Calculated properties

When Li5H4F in C2/m is calculated with PET-MAD-S 1.6 (machine-learned potential), the ΔH_f is -1.0 eV/atom.

We ran DFT-PBEsol on Ru2Co2Ni in P2/m and found that its ΔH_f is 0.2 eV/atom.

We ran DFT-PBEsol on Al3NP2 in Imm2 and found that its ΔH_f is -0.7 eV/atom.

When SrCaCd2 in Amm2 is calculated with DFT (LDA) (remark: doubtful: it relaxed to a cell whose proportions differ from the given one's by over 8%), the ΔH_f is -0.3 eV/atom.

When GaAlIn2As4 in P2/m is calculated with DFT-PBEsol, the ΔH_f is 0.0 eV/atom.

We ran DFT-r2SCAN on BaTiN2 in I-42d and found that its ΔH_f is -1.5 eV/atom.

When NaBiTi2O6 in R3 is calculated with DFT-HSE06 (remark: doubtful: two programs disagree under PBEsol), the ΔH_f is -2.5 eV/atom.

We ran SOGGA11 on Y3PtZn2 in P-3m1 and found that its ΔH_f is -0.7 eV/atom.

We ran MACE-MPA-0 (machine-learned potential) on TiHf in P4/mmm and found that its ΔH_f is 0.1 eV/atom.

When Sn2Si3Se6 in C2 is calculated with DFT-HSE06, the ΔH_f is -0.1 eV/atom.

When Bi2Ga2STe5 in R3m is calculated with r2SCAN+rVV10, the ΔH_f is -0.2 eV/atom.

When Li2CaPbBr6 in R3 is calculated with DFT-PBEsol, the ΔH_f is -1.6 eV/atom.

When SrZnSb in P63/mmc is calculated with r2SCAN+rVV10, the ΔH_f is -0.7 eV/atom.

When Y2Pt3PdGa2 in P3m1 is calculated with TPSS (remark: doubtful: it includes the strain energy of another functional's geometry), the ΔH_f is -1.0 eV/atom.

When Zn3HgSe2STe in Pm is calculated with PET-OMat-S (machine-learned potential), the ΔH_f is -0.5 eV/atom.

We ran PET-OMat-S (machine-learned potential) on TaW2S4 in C2/m and found that its ΔH_f is -0.6 eV/atom.

We ran DFT-PBEsol on Ca4PCl5 in C2/m and found that its ΔH_f is -2.2 eV/atom.

We ran rev-vdW-DF2 on Al3In5 in Amm2 (remark: doubtful: it includes the strain energy of another functional's geometry) and found that its ΔH_f is 0.2 eV/atom.

We ran DFT-r2SCAN on YPdZnSi2 in I-4m2 and found that its ΔH_f is -0.8 eV/atom.

When AuGaTe2 in I-42d is calculated with vdW-DF3-opt2, the ΔH_f is -0.1 eV/atom.

We ran DFT-r2SCAN on Zn3S2Te in P3m1 and found that its ΔH_f is -0.8 eV/atom.

When TaPd in P4/nmm is calculated with DFT-r2SCAN, the ΔH_f is -0.4 eV/atom.

We ran optB88-vdW on BaMnP in P4/nmm and found that its ΔH_f is -0.8 eV/atom.

We ran r2SCAN+rVV10 on SnReS2Se2 in P-6m2 and found that its ΔH_f is -0.2 eV/atom.